DFT results

Task: estimate the r2SCAN result for Sn<sub>4</sub>OF<sub>6</sub> (P2<sub>1</sub>2<sub>1</sub>2<sub>1</sub>).
Answer: electron Frohlich coupling 5.77 and hole Frohlich coupling 7.86

Task: estimate the r2SCAN with HSE06 band edges result for a Mg<sub>Sc</sub> center in FrSc(SeO<sub>4</sub>)<sub>2</sub> (P-3) (reservoirs: phases into which the host would decompose) (remark: further charges may be stable).
Answer: formation energy with Fermi level in mid gap 0.07 eV

Q: What does r2SCAN with HSE06 band edges give for a Mn<sub>Al</sub> center in SrAl<sub>2</sub>S<sub>4</sub> (Fddd) (32h position, fractional coordinates 0.08, 0.3, 0.25, optimal growth conditions for forming this defect) (remark: further charges may be stable)?
A: The formation energy with Fermi level at valence band top (charge +3) is 0.30 eV, the formation energy with Fermi level at valence band top (charge +2) is -0.22 eV, the formation energy with Fermi level at valence band top (charge +1) is -0.35 eV and the formation energy with Fermi level at valence band top (charge 0) is 0.67 eV.

Task: estimate the r2SCAN+rVV10 result for C16H10AuN6NaS6 (P21/c, #14).
Answer: quadrupole coupling size (Au) 272 MHz and highest NQR line (Au) 145 MHz

Q: What does r2SCAN+rVV10 shifted to the HSE06 gap give for C14H12B2O4 (P21/c)?
A: The Abbe number is 8.6.

Task: estimate the r2SCAN result for CaCu5-type LaCo<sub>5</sub> (P6/mmm).
Answer: states at the Fermi level per eV per atom of its element (La 5d) 0.44, states at the Fermi level per eV per atom of its element (La 4f) 0.077 and states at the Fermi level per eV per atom of its element (Co 3d) 0.71

Task: estimate the r2SCAN with HSE06 band edges result for InAlAs<sub>2</sub>(001) covered by V<sub>3</sub>Rh (remark: this method failed its lab check).
Answer: electron barrier 0.65 eV

Q: What does r2SCAN give for a Vac<sub>Mg</sub><sup>0</sup> center in maricite-type AgMgVO<sub>4</sub> (Mg-rich growth conditions) (remark: ends as Ag on Mg's site beside a vacancy of Ag)?
A: The formation energy is 7.05 eV.

Q: What does r2SCAN+U give for monoclinic LaVO<sub>3</sub>?
A: The mean electron effective mass is 12.00 m_e.

Q: What does r2SCAN + SOC give for MoSeS (P-6m2) (remark: The undoped crystal's own electrons and holes change the coefficient by 10 μV/K or more up to 10¹⁸ per cm³ at 600 K and up to 10¹⁹ at 900 K, and the second set's often at heavier doping and lower temperature too. Those values hang on the gap, and on giving electrons and holes the same relaxation time. r2SCAN usually makes a gap too narrow. HSE06 gives these bands a gap of 0.97 eV)?
A: The undoped conductivity over relaxation time (300 K) is 1.1e-05 ×10¹⁸ per Ω m s.

Task: estimate the r2SCAN with HSE06 band edges result for a Li<sub>Zn</sub> center in ZnInGaO<sub>4</sub> (R3m) (at the chemical potential limit most favorable to the defect).
Answer: formation energy with Fermi level at valence band top (charge +2) 0.88 eV

Task: estimate the HSE06 result for F-43m InP(100) on I-42d ZnSnAs2(100), fit 2 (remark: not checked against measurements).
Answer: valence offset (film less substrate) -0.48 eV and conduction offset (film less substrate) 0.24 eV

Task: estimate the HSE06 result for a Sn<sub>i</sub> center in ZnSnSb<sub>2</sub> (I-42d) (remark: further charges may be stable).
Answer: transition level above valence band (+2/0) 0.51 eV and transition level below conduction band (+2/0) 0.06 eV

Task: estimate the r2SCAN result for a V<sub>Sc</sub><sup>0</sup> center in ScPdZn (Cmcm) (Sc-rich growth conditions) (remark: ends as Zn on Sc's site beside a vacancy of Zn).
Answer: change of net moment 0.0 μB

Task: estimate the r2SCAN with HSE06 band edges result for a F<sub>S</sub> center in Na<sub>2</sub>Ba<sub>2</sub>UO<sub>2</sub>S<sub>4</sub> (P-1) (Wyckoff 2i, x = 0.32, y = 0.66, z = 0.82, growth conditions giving the defect its lowest formation energy) (remark: further charges may be stable).
Answer: formation energy with Fermi level at valence band top (charge +1) -0.66 eV and formation energy with Fermi level at valence band top (charge 0) 0.67 eV

Q: What does r2SCAN with HSE06 band edges give for a Mn<sub>Mg</sub> center in Mg<sub>2</sub>HgZnS<sub>4</sub> (I-42m) (at the chemical potential limit most favorable to the defect)?
A: The formation energy with Fermi level in mid gap is 0.02 eV.

Task: estimate the r2SCAN result for Y<sub>2</sub>RhIrGa (Imm2).
Answer: quadrupole coupling size (Ir) 682 MHz and highest NQR line (Ir) 382 MHz

Task: estimate the HSE06 result for CaCoO(AsO<sub>4</sub>) (P2<sub>1</sub>2<sub>1</sub>2<sub>1</sub>).
Answer: calculated band gap 3.13 eV

Q: What does r2SCAN give for the Mössbauer hyperfine parameters of 189Os in CaBeOsO<sub>5</sub> (C2/c)?
A: The quadrupole coupling (Os) is 7.60 mm/s, the field gradient Vzz (Os) is 10.7 ×10²¹ V/m² and the field gradient's asymmetry (Os) is 0.85.

Q: What does r2SCAN give for the 197Au Mössbauer spectrum of Ba2AuIn (P21/m)?
A: The quadrupole splitting (Au) is -4.50 mm/s, the field gradient Vzz (Au) is -42.1 ×10²¹ V/m² and the field gradient's asymmetry (Au) is 0.22.

Q: What does r2SCAN+U give for VWO<sub>4</sub> (Cmcm)?
A: The nearest neighbours (W–O) is 1.87 Å and the nearest neighbours (V–O) is 1.98 Å.

Q: What does r2SCAN+rVV10 shifted to the HSE06 gap give for C<sub>14</sub>H<sub>16</sub>N<sub>2</sub>O<sub>3</sub>S (Pc)?
A: The efficiency of an ideal solar cell 0.5 μm thick by direct absorption is 1.7 %.

Q: What does r2SCAN give for Hf<sub>2</sub>RhIr (Pmmn)?
A: The field gradient Vzz (Hf) is 5.56 ×10²¹ V/m², the field gradient's asymmetry (Hf) is 0.21, the quadrupole coupling size (Hf) is 453 MHz, the highest NQR line (Hf) is 96.7 MHz, the field gradient Vzz (Rh) is 0.16 ×10²¹ V/m² and the field gradient's asymmetry (Rh) is 0.13.

Q: What does r2SCAN give for the Mössbauer hyperfine parameters of 193Ir in FeCo<sub>4</sub>Ir (P4/mmm)?
A: The quadrupole splitting (Ir) is 0.72 mm/s, the field gradient Vzz (Ir) is 4.65 ×10²¹ V/m² and the field gradient's asymmetry (Ir) is 0.00.

Task: estimate the r2SCAN + SOC result for Sr<sub>3</sub>Ag<sub>2</sub>Fe<sub>2</sub>O<sub>5</sub>S<sub>2</sub> (I4/mmm).
Answer: magnetic anisotropy constant -0.25 MJ/m³ and magnetic anisotropy energy -0.17 meV per magnetic atom

Task: estimate the r2SCAN result for CoPtGe<sub>2</sub> (Pmc2<sub>1</sub>).
Answer: field gradient Vzz (Pt) 13.7 ×10²¹ V/m² and field gradient's asymmetry (Pt) 0.36

Q: What does r2SCAN give for Fe<sub>6</sub>GeSi (P4/mmm)?
A: The lowest plasmon is 19.07 eV and the width of hyperbolic range is 0.00 eV.

Task: estimate the r2SCAN result for YAl3N4 (Cm) (remark: signs depend on the cell's orientation).
Answer: Pockels coefficient (r62) 0.30 pm/V, Pockels coefficient (r21) 0.27 pm/V, Pockels coefficient (r13) -0.17 pm/V and Pockels coefficient (r51) -0.04 pm/V

Q: What does r2SCAN give for Ni<sub>8</sub>RhPt<sub>2</sub> (C2/m)?
A: The field gradient Vzz (Rh) is -0.33 ×10²¹ V/m², the field gradient's asymmetry (Rh) is 0.85, the field gradient Vzz (Pt) is 4.63 ×10²¹ V/m² and the field gradient's asymmetry (Pt) is 0.20.

Task: estimate the r2SCAN result for Ni<sub>2</sub>Ru<sub>2</sub>Ir<sub>5</sub> (P-1).
Answer: field gradient's asymmetry (Ru) 0.13

Q: What does r2SCAN + SOC give for MoMn<sub>2</sub>GaN (P4/mmm)?
A: The magnetic anisotropy constant is 0.26 MJ/m³ and the magnetic anisotropy energy is 0.052 meV per magnetic atom.

Q: What does r2SCAN+rVV10 shifted to the HSE06 gap give for Sr<sub>2</sub>GeP<sub>2</sub> (P2<sub>1</sub>/c)?
A: The direct absorption at 589 nm is 21 per μm.